Computed values

Formula  Symmetry  System  Functional  Remark  Formation energy [eV]
Hf5C3Sn2  P-1, no. 2  neutral Sn antisite on the Hf site (SnHf) (site 2 of 3), 30-atom supercell, elemental reference states  HSE  doubtful: it includes the strain energy of another functional's geometry  4.83
CrIr3  P63/mmc, no. 194  neutral Ir antisite on the Cr site (IrCr), 24-atom host supercell, Ir-rich regime  r²SCAN  -  0.29
Y8Si3Te3Se  R-3m, no. 166  neutral Si vacancy (VSi), 30-atom supercell, elemental reference states  GGA-PBEsol  -  2.32
BaInAuGe2  I4mm  neutral Ge vacancy, 25-atom cell, from the pure elements  HSE  doubtful: it includes the strain energy of another functional's geometry  0.64
HfTiGe  P31m, no. 157  neutral Ge vacancy (VGe) (next to 6 Hf and 3 Ti), 27-atom supercell, elemental reference states  rev-vdW-DF2  doubtful: it includes the strain energy of another functional's geometry  4.09
ZrTa2Pt2Se10  P3m1, no. 156  neutral Pt vacancy (VPt) (site 1 of 2), 45-atom supercell, elemental reference states  PET-OMat-S (machine-learned potential)  doubtful: it includes the strain energy of another functional's geometry  3.01
bismuth(III) selenide  P21/m, no. 11  neutral Se antisite on the Bi site (SeBi) (site 2 of 2), 40-atom host supercell, Se-rich regime  r2SCAN+D4  -  1.12
AgZn4In  F-43m, no. 216  neutral In vacancy (VIn), 24-atom supercell, elemental reference states  GGA-PBEsol  doubtful  0.07